Calculated properties

Compound  Symmetry  System  Method  Remark  Result
AuRhO2  R-3m, No. 166  lattice parameters set to AuCoO2 values  WC  -  calculated energy band gap 0.38 eV
AuSn2  R-3m  +0.75% shear strain between [11-20] and [0001]  optB88-vdW  -  density of states N(E) averaged over approximately EF ± 0.2 eV 0.536 states/eV per atom; avg. Fermi velocity vF 9.035 10⁵ m/s; strain energy per atom -0.013 meV atom⁻¹; stress in shear 0.026 GPa
infinite-layer CaCuO2  -  -  RPA@r2SCAN  -  formation enthalpy -1.95 eV/atom
Pb2GeSn  P3m1  -0.8% biaxial strain in the (0001) plane  PET-OMat-S (machine-learned potential)  without LO-TO splitting  highest phonon wavenumber at q = 0 (without LO–TO splitting) 165 1/cm
ScRhZn4  F-43m, No. 216  -  HSE12  -  calculated energy band gap 0.59 eV
Hg2GeSnBi4  I-4, No. 82  -  r2SCAN+SOC  -  density of states N(E) averaged over approximately EF ± 0.2 eV 0.162 states/eV per atom
AgCu2AuSn2  I4mm, No. 107  shear strain of +5.4% between the [110] and [001] directions  PBEsol  -  frequency of the lowest Γ-point optical mode (negative values denote imaginary frequencies) 48.44 1/cm
NiAs-type ScTe  P63/mmc, No. 194  (11-20) biaxial strain, ε = -2%  MACE-MPA-0 (machine-learned potential)  -  strain energy per atom 7.838 meV atom⁻¹; mean biaxial stress (tension positive) -2.518 GPa
In3Al2P5  I-4m2  -  GFN1-xTB (tight binding)  -  frequency of the lowest Γ-point optical mode (negative values denote imaginary frequencies) 48.54 1/cm
K5AuI2Br2  Cm, No. 8  -  PBEsol  -  Γ-point frequency of the computational cell's topmost phonon branch 132.4 1/cm; enthalpy of mixing ΔH_mix from the C2/m end members K5AuI4 and K5AuBr4 4.117 meV atom⁻¹; orientationally averaged effective hole mass (harmonic average) 4.159 m_e
MgZn2S3  R3m, No. 160  -  LDA  -  V/N 20.1 A^3/atom
AgCu2Cl4  I-4, No. 82  -  r²SCAN  -  ρ 3.823 g/cm³; mean nearest-neighbour distance 2.317 Å; lattice parameter a 5.683 Å; unit-cell edge length c 10.13 Å; average Cl-site bond length (3 nearest neighbors) 2.374 Å